[HSE06 ΔSCF on r2SCAN geometries] amorphous indium gallium zinc oxide with an atomic ratio of In:Ga:Zn = 2:1:3, O atom (neighbours Zn at 2.01 Å (which has 4 O), In at 2.14 Å (5 O), In at 2.14 Å (5 O), In at 2.37 Å (5 O)), melt-quench model no. 2, without defects (remark: not checked against measurements; a learned potential made the glass): core-level O 1s binding-energy shift (relative to its element's mean in the defect-free film) = 0.01 eV
[r²SCAN] sapphire (Al2O3), substitutional Co on the Al site (Co(Al)), minimum-energy configuration at every charge state (remark: the supercell may bias an open shell's anisotropy; not checked against measurements): slope of the formation energy with tensile biaxial strain in the (001) plane (charge -1, Fermi level at the valence band top) = -237 meV/%, slope of the formation energy with tensile strain under uniaxial stress along [100] (charge -1, Fermi level at the valence band top) = -84 meV/%
[r2SCAN+rVV10//rev-vdW-DF2] CH3NH2* → CH3* + NH2* reaction on silicon-terminated IrSi(011) (axes b < a < c) (remark: not checked against measurements): reaction energy (each species adsorbed separately) = -0.77 eV
[GGA-PBEsol] ZrSi2 in Cmcm, random distribution of silicon vacancies, Si-site fraction 9%, overall site fraction 5.9/100: density of states at the Fermi level = 0.31 states/(eV atom)
[GGA-PBEsol] Al0.75Sc0.25N (wurtzite), B content 8.33% of cation sites, unstressed, disorder represented by a single Al32Sc12B4N48 quasirandom cell (remark: not checked against measurements): lattice constant a = 3.211 Å, lattice constant c = 4.950 Å
[r2SCAN+rVV10 with HSE06 band edges] 2H-MoTe2, substitutional Y on the Mo site (Y(Mo)) (remark: a charge may not be stable; this method missed its lab check): lowest stable charge = -3 e
[ωB97M-V//ωB97X-D3(BJ)] gaseous CH3NHCH2: ground-state spin multiplicity = 2
[rev-vdW-DF2 on r2SCAN+rVV10 geometries] amorphous Si2N2O, reaction Si-O + HCl → Si-Cl + H-O of one molecule with one Si-O bond, at one 1.63 Å bond picked for a low transition state and for a low product, with the attacked Si bonded to 3 O and 1 N, and the leaving O to 2 Si at an angle of 120° to the bond (remark: barely checked against measurements; a learned potential made the glass; probably about 0.2 eV too low, to judge by coupled cluster on molecules; the attacked bond doesn't fully break): transition-state energy (relative to the free gas and the empty glass) = 0.39 eV, activation barrier (from the molecule's lowest state beside the bond) = 0.38 eV
[r2SCAN with half a core hole] amorphous InGaZnO4 cooled from the melt at 270 K/ps, O atom (neighbours Ga at 1.88 Å (which has 4 O), Ga at 1.97 Å (5 O), In at 2.24 Å (5 O), In at 2.55 Å (6 O)), defect-free, melt-quenched sample 3, broadened by 1 eV, energy scale aligned to the experimental peak of ZnO (remark: not checked against measurements; a learned potential made the glass): peak cross-section of the O K-edge absorption (1st of 2 peaks) = 1.19 Mb, peak cross-section of the O K-edge absorption (2nd of 2 peaks) = 0.45 Mb
[r2SCAN+rVV10] SiH2Cl2 adsorbed on bare rutile SnO2(110), coverage 0.78 per nm², intact (remark: at best metastable, as a reacted form is lower in r2SCAN+rVV10): shortest bond from adsorbate Cl to surface Sn = 2.83 Å, largest change in Si-Cl bond length on adsorption = 0.038 Å, largest change in Si-H bond length on adsorption = -0.013 Å
[LAK] IrTe2 in C2, r2SCAN-optimized geometry with lattice parameters b < a < c (remark: without dispersion, so weakly bound layers or chains may lie too far apart): product ρλ of resistivity and mean free path (constant mean free path, from the conductivity's mean over directions) = 36.2 ×10⁻¹⁶ Ω m²
[HSE06 (partly with r2SCAN force constants) + T-matrix and Boltzmann transport] AlN, substitutional Zr on the Al site (Zr(Al)), defects of charge +1 at 1×10²⁰ cm⁻³, no scattering by free electrons or holes, mean over crystal directions (remark: the same calculation in r2SCAN missed its lab check on dopants that give free carriers): lattice thermal conductivity at 300 K (with only the defect's mass change) = 161 W/(m K)
[HSE06 on r2SCAN geometries] amorphous oxide of In and Ga in the atomic ratio 1:1, O atom (bonded to 1 In and 2 Ga; 3.75 Å from the defect) at an O vacancy holding two H (charge +2; as one H on metal and a hydroxyl; the missing O was bonded to 2 In and 1 Ga; nearest metals Ga at 1.9 Å, In at 2.3 Å, In at 2.3 Å, Ga at 3.6 Å and In at 3.7 Å) (remark: such values missed their lab check; a learned potential made the glass): quadrupole coupling C_Q of ¹⁷O = 5.25 MHz
[HSE] zinc-blende GaAs in F-43m, N on As's site next to a vacancy of Ga, charge -1, spin 1, about Cs symmetry, nucleus: Ga with 4 As at 2.46 to 2.49 Å, 4.5 Å from the atom with the most spin, mean of 2 alike (remark: the isotropic part lacks core polarization): principal ⁶⁹Ga hyperfine value (smallest in size) = 9.69 MHz, principal ⁶⁹Ga hyperfine value (middle in size) = 10.7 MHz, principal ⁶⁹Ga hyperfine value (largest in size) = 25.7 MHz
[RPBE//rev-vdW-DF2] adsorbed CCHC on Si–Ti-terminated C54-TiSi2(131) (lattice constants ordered a < b < c) (remark: the same calculation in rev-vdW-DF2 missed its lab check): formation energy (against CH4(g) and H2(g)) = 4.49 eV
[LC-ωPBE-D3(BJ)/SMD//B3LYP-D4] Si-C bond breaking by OH⁻ in the water-solvated Si(OH)2F-CH3 cluster model of a low-permittivity organosilicate, 3 additional explicit H₂O, etchant at 1 mol L⁻¹, associative reaction path (remark: this method missed its lab check): Gibbs energy of the reactant complex relative to the separated reactants (25 °C) = -8.0 kJ/mol, Gibbs energy of the first transition state relative to the separated reactants (Si-O forms and H transfer, 25 °C) = 45.3 kJ/mol, Gibbs energy of the intermediate relative to the separated reactants (adduct, 25 °C) = 9.3 kJ/mol, Gibbs energy of the second transition state relative to the separated reactants (Si-C breaks and 2 H transfers, 25 °C) = 136.5 kJ/mol, Gibbs energy of the product complex relative to the separated reactants (25 °C) = -99.1 kJ/mol
[r2SCAN+rVV10] a-Zr2Al2O7, reaction Al-O + H2O → Al-OH + H-O of one molecule with one Al-O bond, for one 2.08 Å bond taken as typical, with O (coordinated to 2 Al and 2 Zr, at 91°, 94° and 109° to the bond) displaced from the attacked Al (5-fold coordinated by O) (remark: this method missed its lab check on reaction energies; a learned potential made the glass; other bonds change too; the search is unsure in glasses with a metal): reaction energy (from the free gas and the empty glass, negative if favourable) = 0.60 eV
[r2SCAN-D4//ωB97X-D3(BJ)] gas-phase dissociative ionization e⁻ + Ru(EtCp)(CO) → Ru(EtCp) + CO⁺ + 2 e⁻ (remark: not checked against measurements): thermochemical threshold energy at 0 K = 16.68 eV
[CCSD(T)//ωB97X-D3(BJ)] gaseous AlClI, name: chloroiodoaluminium: adiabatic ionization energy = 7.45 eV
[rev-vdW-DF2] cyclo[CH2CH2CH2CH2CH2] adsorbed on N/Ti-terminated TiN(100): zero-point energy change on adsorption = -0.01 eV, net Bader charge on the adsorbate = -0.05 e, work function change on adsorption (one adsorbate per 1.07 nm²) = -0.30 eV, highest harmonic wavenumber of the adsorbate = 2996 cm-1
[r2SCAN+rVV10//rev-vdW-DF2] BH adsorbed on Mo(110) (remark: the same calculation in rev-vdW-DF2 missed its lab check): formation energy (against BH3(g) and H2(g)) = -1.80 eV
[HSE06 on r2SCAN geometries] BN in F-43m, (111) CTB, rotational twin, 2% biaxial compressive strain in-plane, periodic images 36 Å apart (remark: not checked against measurements; a shift away from the gap comes only from the repetition): theoretical band gap narrowing = -0.048 eV, valence band edge relative to the perfect crystal's = 0.014 eV, conduction band edge relative to the perfect crystal's = 0.062 eV
[ωB97M-V//PBE0-D3(BJ)] gaseous RhCl(PF3)2, 10 Pa partial pressure, N2 buffer gas at 100 Pa (remark: not checked against measurements): log10 of the equilibrium fraction of formula units that are monomers (100 °C) = -9.6, log10 of the equilibrium fraction of formula units that are monomers (200 °C) = -6.0, log10 of the equilibrium fraction of formula units that are monomers (300 °C) = -3.8, log10 of the equilibrium fraction of formula units that are monomers (400 °C) = -2.2
[transition-state theory on optB88-vdW//r2SCAN+rVV10] clean W(110), reaction Hf(OiPr)4 → C12H27HfO4* + H* (by C-H scission; Hf(OiPr)4 = tetraisopropoxohafnium) at a full inhibitor layer of butanethiol (bound by BuSH → C4H9* + S* + ½ H2; 2.7 per nm²), lateral cell area 1.48 nm², under 10 Pa of gas (remark: not checked against measurements; an unconfirmed saddle; assumes that the H is carried off; its electronic state is in doubt; with estimated vibrations): log10 of the net rate per site in s⁻¹, ignoring competing reactions (150 °C) = -5.3, log10 of the net rate per site in s⁻¹, ignoring competing reactions (250 °C) = -5.5, log10 of the net rate per site in s⁻¹, ignoring competing reactions (350 °C) = -5.6
[HISS] an O vacancy holding two H in amorphous In-Zn oxide (In:Zn = 1:1), Fermi level at the conduction band minimum, against ½O2 and ½H2 (remark: a learned potential made the glass; not checked against measurements): standard deviation over sites of the formation energy (charge +2) = 0.12 eV, standard deviation over sites of the formation energy (charge 0) = 0.45 eV
[HSE] β-Si3N4, substitutional Fe on the Si site (Fe(Si)), charge -2, spin 2, about Cs symmetry, nucleus: Si with 4 N at 1.65 to 1.75 Å, 2.99 Å from the atom with the most spin (remark: the isotropic part lacks core polarization): isotropic ²⁹Si hyperfine coupling a = -0.40 MHz, axial ²⁹Si hyperfine coupling b (A∥ = a + 2b) = -0.55 MHz
[r2SCAN+rVV10] perovskite-phase AgTaO3, R-3c phase, no external stress, a ≤ b ≤ c in pseudocubic notation: lattice constant a = 3.916 Å, lattice constant b = 3.916 Å, lattice constant c = 3.917 Å, volume per formula unit = 60.05 Å³
[LDA] perovskite CaGeO3, stress-free, space group Pnma, pseudocubic axes a ≤ b ≤ c (remark: not checked against measurements): mean bond angle at the anions that join octahedra = 155.3 degrees, largest deviation of a cell angle from 90° = 0.5 degrees
[ωB97M-V//ωB97X-D3(BJ)] NbF3⁺ formation from gas-phase NbOF3 (e⁻ + NbOF3 → NbF3⁺ + O + 2e⁻) (remark: not checked against measurements): thermochemical threshold energy at 0 K = 15.92 eV
[CCSD(T) with measured sublimation enthalpies] the reaction Rh(acac)(CO)2(g) + 19/4 O2(g) → Rh(s) + 3 CO2(g) + 4 CO(g) + 7/2 H2O(g), acac: acetylacetonate: reaction enthalpy at 298 K = -19.18 eV
[LAK on r2SCAN geometries] amorphous Ga-Zn oxide (Ga:Zn = 1:2), O atom (bonded to 2 Ga and 1 Zn; 3.82 Å from the defect) at an O vacancy holding two H (charge +2; as one H on metal and a hydroxyl; the missing O was bonded to 2 Ga and 1 Zn; nearest metals Ga at 1.8 Å, Ga at 1.9 Å, Zn at 2.3 Å, Zn at 2.7 Å and Zn at 3.6 Å) (remark: such values missed their lab check; a learned potential made the glass): quadrupole coupling C_Q of ¹⁷O = 5.36 MHz
[B2GP-PLYP-D3(BJ)//ωB97X-D3(BJ)] gas-phase dissociative electron attachment e⁻ + Co(OMe) → Co⁻ + OCH3 (remark: not checked against measurements; a ground state's spin is unsure): thermochemical threshold energy at 0 K = 1.71 eV